Simulation summary

formula & system & method & remark & ²⁹Si isotropic hyperfine coupling constant [MHz] & anisotropic ²⁹Si hyperfine constant b (A∥ = a + 2b) [MHz] \\
\hline
4H-silicon carbide & nearest-neighbor B$_{\mathrm{C}}$–Al$_{\mathrm{Si}}$ pair, 4H polytype, charge -1, spin 1/2, on the hexagonal site of Si and the quasi-cubic site of C, about Cs symmetry, nucleus: Si with 3 C at 1.89 to 1.90 Å and 1 B at 1.91 Å, 1.91 Å from the atom with the most spin & r2SCAN on HSE06 geometries & the isotropic part lacks core polarization & 21.2 & 1.01 \\
silicon-I & nearest-neighbor Mn$_{\mathrm{i}}$–Au$_{\mathrm{Si}}$ pair, charge 0, spin 2, about Cs symmetry, nucleus: Si with 3 Si at 2.33 to 2.38 Å, 1 Au at 2.44 Å and 1 Mn at 2.77 Å, 2.77 Å from the atom with the most spin & DD-PBE0 on HSE06 geometries & sensitive to the k-mesh; the isotropic part lacks core polarization & -10.6 & -2.47 \\